Relaxed structures from a DFT study of the gas-phase oxygen transfer Ir(Me-amd)(CO)2 + N2O → IrO(Me-amd)(CO)2 + N2; Me-amd: N,N'-dimethylacetamidinate

They can include metastable forms and fragments. Learned potentials proposed many of the starting structures.

A free molecule (6 C, 9 H, 1 Ir, 2 N and 3 O atoms, singlet), relaxed in ωB97X-D3(BJ):
21
pbc="F F F"
Ir 1.458 -0.906 -0.43
C 1.266 2.288 0.157
H 1.323 2.883 -0.771
H 2.29 2.115 0.522
H 0.72 2.868 0.917
N 0.668 1 -0.08
C -0.544 0.579 0.208
C -1.667 1.396 0.777
H -1.454 2.469 0.697
H -2.605 1.183 0.244
H -1.816 1.146 1.839
N -0.622 -0.724 -0.062
C -1.653 -1.63 0.373
H -1.435 -2.06 1.368
H -2.634 -1.128 0.422
H -1.741 -2.462 -0.342
C 1.97 -2.729 -0.409
O 2.241 -3.834 -0.367
C 0.8 -1.012 -2.234
O 0.525 -0.991 -3.34
O 2.908 -0.453 0.513
